First-principles data

| crystal | space group | functional | result |
|---|---|---|---|
| tetragonal Ca3Co(SeO3)4 | #88 | r²SCAN+U | mean Ca on-site force constant 112 N/m; mean Co on-site force constant 201 N/m; mean Se on-site force constant 576 N/m; mean O on-site force constant 233 N/m |
| La2Zr2O7 | C2/m | r²SCAN | mean La on-site force constant 209 N/m; mean Zr on-site force constant 446 N/m; mean O on-site force constant 172 N/m |
| Al | Fm-3m | r²SCAN | mean Al on-site force constant 91 N/m |
| EuCu2Ge2 | I4/mmm | r²SCAN | mean Eu on-site force constant 91 N/m; mean Cu on-site force constant 81 N/m; mean Ge on-site force constant 131 N/m |
| YAg3Ti4O12 | Im-3 | r²SCAN | mean Ag on-site force constant 152 N/m; mean Y on-site force constant 90 N/m; mean Ti on-site force constant 211 N/m; mean O on-site force constant 164 N/m |
| triclinic cobalt vanadium oxide (CoV3O8) | #1 | r²SCAN+U | mean Co on-site force constant 198 N/m; mean V on-site force constant 475 N/m; mean O on-site force constant 234 N/m |
| hexagonal Ho3CuGeS7 | #173 | r²SCAN | mean Ho on-site force constant 115 N/m; mean Cu on-site force constant 113 N/m; mean Ge on-site force constant 272 N/m; mean S on-site force constant 137 N/m |
| rhombohedral bismuth magnesium tin oxide (Bi2MgSnO6) | #146 | r²SCAN | mean Bi on-site force constant 184 N/m; mean Mg on-site force constant 150 N/m; mean Sn on-site force constant 423 N/m; mean O on-site force constant 166 N/m |
| monoclinic calcium copper selenite | #15 | r²SCAN | mean Ca on-site force constant 91 N/m; mean Cu on-site force constant 229 N/m; mean Se on-site force constant 562 N/m; mean O on-site force constant 231 N/m |
| Rb3OI | P63/mmc | r²SCAN+rVV10 | mean Rb on-site force constant 32 N/m; mean O on-site force constant 61 N/m; mean I on-site force constant 19 N/m |
| MnPdGe | P-62m | r²SCAN | mean Mn on-site force constant 71 N/m; mean Pd on-site force constant 115 N/m; mean Ge on-site force constant 148 N/m |
| rhombohedral strontium calcium indium oxide (SrCaIn4O8) | #160 | r²SCAN | mean Sr on-site force constant 192 N/m; mean Ca on-site force constant 172 N/m; mean In on-site force constant 240 N/m; mean O on-site force constant 164 N/m |
| cubic TiRuIrAl intermetallic | #216 | r²SCAN | mean Ti on-site force constant 224 N/m; mean Ru on-site force constant 251 N/m; mean Ir on-site force constant 260 N/m; mean Al on-site force constant 167 N/m |
| cubic barium titanium tin oxide (Ba2TiSnO6) | #225 | r²SCAN | mean Ba on-site force constant 126 N/m; mean Ti on-site force constant 282 N/m; mean Sn on-site force constant 388 N/m; mean O on-site force constant 163 N/m |
| rhombohedral platinum selenide (Pt2Se3) | #166 | r²SCAN+rVV10 | mean Pt on-site force constant 250 N/m; mean Se on-site force constant 154 N/m |
| half-Heusler ThRhSb | - | r²SCAN+rVV10 | mean Th on-site force constant 175 N/m; mean Rh on-site force constant 75 N/m; mean Sb on-site force constant 127 N/m |